Simulation summary

amorphous Si3N4 with 4.3 NH2 and 4.3 NH per nm², tricarbonyl(2,3-dimethylbutadiene)ruthenium adsorbed, 1.16 nm² cell
functional: optB88-vdW//r²SCAN+rVV10
remark: not checked against measurements; one patch of a glass that a learned potential made; the slab has a lower form
molecular adsorption energy (negative if bound): -0.92 eV

ordered Hf0.5Zr0.5O2 (Pc), missing O atom (v_O), polar orthorhombic phase, Hf and Zr in alternate (001) planes, charge -1, spin 1/2, on the O site with 2 Hf and 2 Zr at a mean 2.19 Å, about C1 symmetry, nucleus: Hf with 6 O at 2.05 to 2.21 Å, 3.26 Å from the atom with the most spin
functional: r²SCAN on HSE06 geometries
remark: hardly checked against measurements for such a metal; the isotropic part lacks core polarization
isotropic hyperfine coupling constant of ¹⁷⁷Hf: -14.4 MHz
¹⁷⁷Hf anisotropic hyperfine parameter b (A∥ = a + 2b): 3.64 MHz

In–P bond cleavage in In(OH)2(H2O)-PH2 (a cluster model of InP) by OH⁻ in aqueous solution, 3 further explicit waters, etchant at 1 mol/L, hydrolysis
functional: ωB97M-V/SMD//B3LYP-D4
remark: this method missed its lab check; includes the metal's uptake of water; the metal may hold too few waters
E_el(reactant complex) − E_el(separated reactants): -119.1 kJ/mol
electronic energy of the first transition state relative to the separated reactants (In-O forms and In-P breaks): 5.6 kJ/mol
electronic energy of the intermediate relative to the separated reactants (with the bond broken and no new group other than water on the metal): -4.9 kJ/mol
second-step (H transfer) transition-state electronic energy relative to the reactants at infinite separation: 3.9 kJ/mol
electronic energy of the exit-channel complex relative to the separated-reactant asymptote: -69.6 kJ/mol

non-crystalline In-Zn oxide of metal composition In:Zn = 1:3, O atom (bonded to 1 In and 3 Zn; 3.83 Å from the defect) at an O vacancy (charge 0; the missing O was bonded to 3 In and 1 Zn; nearest metals In at 2.0 Å, In at 2.0 Å, In at 2.7 Å, Zn at 2.7 Å and Zn at 2.9 Å)
functional: r²SCAN
remark: such values missed their lab check; a learned potential made the glass; it may ionize in a larger cell
electric quadrupole coupling constant C_Q of the O-17 nucleus: -2.77 MHz
η_Q: 0.74

initially bare a-Al2O3 with 2.7 HF adsorbed per nm², 1.11 nm² cell
functional: r²SCAN+rVV10
remark: a rebuilt layer, which a real surface needn't reach; from a provisional projection; one patch of a glass that a learned potential made
⟨ICOHP⟩ of intact O–Al back bonds, before modification, surface O sites taking up 1 added H: -7.50 eV
final-state average ICOHP of the unbroken back bonds to Al of surface O atoms having 1 added H neighbours: -5.19 eV

low-density non-crystalline InGaZnO4 (mass density 5.53 g/cm³), O atom (bonded to 3 In; 2.79 Å from the defect) at interstitial H (charge -1; as H on metal; nearest metals Zn at 1.6 Å, Ga at 2.0 Å, Zn at 3.0 Å, Zn at 3.1 Å and In at 3.2 Å)
functional: r²SCAN
remark: such values missed their lab check; a learned potential made the glass; usually not the lowest form at this charge
electric quadrupole coupling constant C_Q of the O-17 nucleus: 3.25 MHz
η_Q: 0.29

reaction O2* → 2 O* on Si-terminated hexagonal MoSi2(10-11)
functional: RPBE//rev-vdW-DF2
remark: it probably has a faster way to split
activation energy from the adsorbed reactant: 0.02 eV
transition-state energy relative to the gas-phase reactant: -2.20 eV

fcc Rh, Sb substitutional (Sb_Rh)
functional: r²SCAN
remark: the same calculation in PBEsol missed its lab check
Ω_rel: 5.5 Å³
formation energy sensitivity to equibiaxial tensile strain in the (111) plane, ∂E_form/∂ε: -141 meV/%
formation energy change per unit tensile strain under [100] uniaxial stress: -37 meV/%

PbTa3S6 (P63/mcm), r2SCAN structure
functional: r²SCAN + Boltzmann transport with a constant mean free path
remark: not checked against measurements
transverse orbital magnetoresistance Δρ/ρ at Bλ = 100 T nm (averaged over three axes): 1.5 %
transverse orbital magnetoresistance Δρ/ρ at Bλ = 1000 T nm (averaged over three axes): 36 %
longitudinal orbital magnetoresistance Δρ/ρ at Bℓ = 100 T nm, averaged over three axes: 0.090 %
longitudinal orbital magnetoresistance Δρ/ρ at Bℓ = 1000 T nm, averaged over three axes: 0.56 %

surface reaction NbBr5(ads) + SiCl3(ads) → NbBr4(ads) + SiBrCl3(ads) on Si-terminated NbSi2(10-12)
functional: rev-vdW-DF2
remark: this method puts whole depositions too far uphill
Δ_rE for separately adsorbed species: 0.36 eV

gas-phase dissociative electron attachment e⁻ + InMeEt → InMe⁻ + C2H5
functional: r²SCAN-D4//ωB97X-D3(BJ)
remark: not checked against measurements
thermochemical threshold at 0 K: 0.54 eV

gas-phase reaction MoO2(acac)2 + H2 → MoO2H(acac) + Hacac, acac: acetylacetonato
functional: CCSD(T)//PBE0-D3(BJ)
remark: not checked against measurements
single-step enthalpy of the transition state relative to separated reactants at 298 K: 149.8 kJ/mol

SiF2 adsorbed on Ni/Si-terminated NiSi(010) (axes b < a < c)
functional: RPBE//rev-vdW-DF2
remark: the same calculation in rev-vdW-DF2 missed its lab check; some starts fell apart, so it may be short-lived
adsorption energy E_ads (negative = bound): -1.75 eV
formation energy E_f with respect to gaseous HF, SiH4 and H2: -2.64 eV

an antiparallel bilayer of SnS2 in AbC AcB stacking, at -2% biaxial strain, sites lettered from the bottom, anions in capitals
functional: rev-vdW-DF2
remark: not checked against measurements
electrostatic potential difference (vacuum above minus vacuum below): 11.7 mV
rigid-layer shear mode frequency: 19.3 cm⁻¹
rigid-layer breathing mode frequency: 32.4 cm⁻¹
⟨φ⟩_top − ⟨φ⟩_bottom (layer averages of the electrostatic potential at the atoms): 12.7 mV

H3O⁺ attack on SiH(SiH3)2-SiH3 (a molecular model of silicon) in water with hydrolysis of the Si–Si bond, 3 further explicit waters, etchant at 1 mol/L, direct path with no adduct
functional: DLPNO-CCSD(T)/CBS//B3LYP-D4 plus ωB97M-V/SMD solvation
remark: this method missed its lab check; probably too high, as the hydronium must stay beside the bond
Gibbs energy of activation at 25 °C taken as the largest increase from the reactants or any preceding minimum: 208.4 kJ/mol
log10 of the pseudo-first-order Eyring rate constant per bond in s⁻¹ at 25 °C and 1 mol/L etchant: -23.7

oxidation of the Si–Ge bond in the SiGe cluster model SiH(GeH3)(OH)-GeH3 by HO2⁻ in water, 3 further explicit waters, etchant at 1 mol/L, multistep oxidation
functional: LC-ωPBE-D3(BJ)/SMD//B3LYP-D4
remark: this method missed its lab check
relative Gibbs energy of the pre-reactive complex (25 °C, separated reactants as zero): -13.7 kJ/mol
ΔG of TS1 for Si-O bond formation at 25 °C with respect to the separate reactants: 25.0 kJ/mol
ΔG(separated reactants → intermediate adduct) at 25 °C: 11.4 kJ/mol
Gibbs free energy of TS2 (Ge–O bond formation, Si–Ge and O–O bond cleavage, H transfer) relative to the separated reactants at 25 °C: 40.6 kJ/mol
ΔG_PC relative to isolated reactants (T = 25 °C): -456.3 kJ/mol

TMS-functionalized α-cristobalite SiO2(101) with 2.4 O-TMS and 2.4 OH per nm², N atom (in N2O; bonded to N, and to C of the surface; accepting an H bond from O) of reacted N2O (turned into CH3N2O (with CH3 from the slab, on Si)), coverage 0.61 per nm²
functional: r²SCAN ΔSCF on r²SCAN+rVV10 geometries
remark: not checked against measurements; one of several forms of this termination; other products may be lower
N 1s XPS shift, initial-state part (ref. N bonded to N in N2O gas): -1.19 eV

HCN(a) → CN(a) + H(a) on the Co(0001) facet
functional: RPBE//rev-vdW-DF2
activation energy from the adsorbed reactant: 0.95 eV
transition-state energy relative to the gas-phase reactant: -0.06 eV

wurtzite AlN co-doped with Ca (8.33% of cation sites) and Hf (8.33% of cation sites), (0001) film at +2% biaxial strain, one quasi-random Al40Ca4Hf4N48 cell
functional: r²SCAN+rVV10
remark: not checked against measurements
cell parameter a: 3.267 angstrom
c-axis lattice constant: 4.958 angstrom

ZrO2, polar orthorhombic phase (Pca21), (011) film at +1% biaxial strain, single domain, axis 1 the long one and 3 along the polarization as counted from fluorite
functional: r²SCAN+rVV10
remark: not checked against measurements
second-order elastic constant C11: 336 GPa
second-order elastic constant C22: 372 GPa
second-order elastic constant C33: 367 GPa
second-order elastic constant C23: 118 GPa
second-order elastic constant C13: 93 GPa
second-order elastic constant C12: 125 GPa

CH3CHO(a) → CH3CO(a) + H(a) on the Cu(111) facet
functional: r²SCAN+rVV10//rev-vdW-DF2
remark: not checked against measurements
Δ_rE for separately adsorbed species: 0.03 eV

dimerized Ge(100) slab (2×1 reconstruction, one terminal H per dimer atom), band of the symmetric N-C stretch of CH3 bonded to N (mixed with the rock of CH3 bonded to N; 3 modes per cell) at the reacting site after the step Ge-H* + Hf(NMe2)4 → Ge-Hf(NMe2)3* + HNMe2, 1.3 nm² cell
functional: rev-vdW-DF2
remark: not checked against measurements; the product may have lower forms
per-cell infrared absorption intensity for light polarized normal to the surface: 17 km/mol

isolated neutral C–In diatomic system, lowest electronic state found, relative to the separate atoms
functional: scalar-relativistic ωB97M-V
remark: not checked against measurements
interaction energy at a separation of 0.45 Å: 844.5 eV
interaction energy at a separation of 0.5 Å: 631.4 eV
interaction energy at a separation of 0.6 Å: 355.1 eV
interaction energy at a separation of 0.7 Å: 204.5 eV
interaction energy at a separation of 0.8 Å: 122.4 eV
interaction energy at a separation of 0.9 Å: 75.97 eV

amorphous HfO2 with 6.7 OH/nm², reaction O-[C3H9Si]* + HfCp(NMe2)3 → O-Hf(C5H5)(NMe2)2* + [C3H9Si]NMe2 (HfCp(NMe2)3 = (cyclopentadienyl)tris(dimethylamido)hafnium) at a full inhibitor layer of (dimethylamino)trimethylsilane (bound by SiMe3(NMe2) + H* → SiC3H9* + C2H7N; 2.5 per nm²), less one molecule per cell,, 1.19 nm² cell
functional: rev-vdW-DF2//r²SCAN+rVV10
remark: not checked against measurements; one patch of a glass that a learned potential made; other bonds change too
reaction energy from the separated reactants to the adsorbed products: -0.68 eV
reaction energy between isolated reactants and isolated products: -0.37 eV

gas-phase negative ion formation via e⁻ + TaCl3I → TaCl3 + I⁻
functional: r²SCAN-D4//ωB97X-D3(BJ)
remark: not checked against measurements; a ground state's spin is unsure
thermochemical threshold at 0 K: -0.01 eV

the reaction CH3C(C)C(CH)(CH3)O* + O* → CH3C(C)C(C)(CH3)O* + OH* on Ru(0001)
functional: harmonic transition-state theory on rev-vdW-DF2
remark: this method missed its lab check on barriers
log10 of the forward rate constant in s⁻¹ at 200 °C, per site at unit coverages: -1.2
log10 of the forward rate constant in s⁻¹ at 300 °C, per site at unit coverages: 1.4
log10 of the forward rate constant in s⁻¹ at 400 °C, per site at unit coverages: 3.2
log10 of the backward rate constant in site⁻¹ s⁻¹ at 300 °C and unit coverages: 3.9

isolated neutral Sb–Cs diatomic system, lowest electronic state found, classical scattering by the repulsive part of the potential, by centre-of-mass energy
functional: scalar-relativistic Hartree-Fock
remark: not checked against measurements
diffusion cross section at 100 eV: 6.41 Å²
diffusion cross section at 300 eV: 3.94 Å²
diffusion cross section at 1000 eV: 2.18 Å²
diffusion cross section at 3000 eV: 1.15 Å²

the reaction IrF6* + SiCl3* → IrF5* + SiCl3F* on Si-terminated IrSi(011) (axes b < a < c)
functional: RPBE//rev-vdW-DF2
remark: only an estimate, as no saddle converged; further bonds break past the saddle
activation energy relative to the separately adsorbed reactants: 0.59 eV

w-Ga0.75Sc0.25N:B with B at 4.17% of cation sites, stress-free, one quasi-random Ga34Sc12B2N48 cell
functional: r²SCAN
remark: not checked against measurements
electromechanical coupling factor kt²: 5.5 %

C dangling-bond center (C occupying an outermost-layer Si site, three back bonds to C) near the interface in model 4 of SiO2 on the (0001) and (000-1) faces of 4H-SiC, 1.1 Å into the 4H-SiC from interface 1, the Si face, (0001), of 4H-SiC against SiO2
functional: HSE06
remark: one site in one model; this method failed its lab check
defect level (+1/0) above E_V of 4H-SiC: 1.48 eV
+1/0 ionization level below the CBM of 4H-SiC: 1.66 eV
ε(+1/0) − E_VBM, a-SiO2: 4.00 eV
trap depth below the conduction band of amorphous SiO2, +1/0 transition: 3.48 eV

InF3···HCOOH precursor complex on the gas-phase protolysis pathway to In(HCOO)F2 + HF, singlet
functional: PW6B95-D3(BJ)//ωB97X-D3(BJ)
remark: not checked against measurements
enthalpy relative to the separated reactants at 298 K: -136.4 kJ/mol

fluorite-type AuIn2
functional: RPBE
unit-cell edge length a: 6.783 angstrom
experiment: a = 6.52 Å (fluorite, 298 K)